{"formula": "cubic ZrN", "sg": "Fm-3m", "case": "randomly distributed substitutional Ti on Zr sites, defect-to-lattice-site ratio 12.0:100, corresponding to 24% of the zirconium positions", "xc": "DFT (PBEsol)", "root-mean-square displacement of atoms from their ideal lattice positions [angstrom]": 0.05, "peak principal strain w.r.t. the perfect crystal of equal volume, any cell, error up to 2 percentage points [%]": 0.2}
{"formula": "Mo", "sg": "Im-3m", "case": "randomly placed Cr atoms on Mo sites, 25.0 per 100 lattice sites, begun with parallel moments", "xc": "DFT (PBEsol)", "remark": "from only two cells", "root-mean-square displacement of atoms from their ideal lattice positions [angstrom]": 0.06, "peak principal strain w.r.t. the perfect crystal of equal volume, any cell, error up to 2 percentage points [%]": 0.1}
{"formula": "cubic Ir", "sg": "Fm-3m", "case": "randomly distributed substitutional In on Ir sites, 12.0 defects per 100 lattice sites", "xc": "DFT (PBEsol)", "root-mean-square displacement of atoms from their ideal lattice positions [angstrom]": 0.07, "peak principal strain w.r.t. the perfect crystal of equal volume, any cell, error up to 2 percentage points [%]": 0.2}
{"formula": "cubic Mo3Si", "sg": "Pm-3n", "case": "randomly distributed substitutional F on Mo sites, defect-to-lattice-site ratio 6.2:100, corresponding to 8% of the molybdenum positions", "xc": "DFT (PBEsol)", "remark": "many defects may have changed form on relaxing", "root-mean-square displacement of atoms from their ideal lattice positions [angstrom]": 0.26, "peak principal strain w.r.t. the perfect crystal of equal volume, any cell, error up to 2 percentage points [%]": 1.1}